Computed values

NaLaTiO4 in P4/nmm by CAM-B3LYP => calculated smallest direct gap 7.180 eV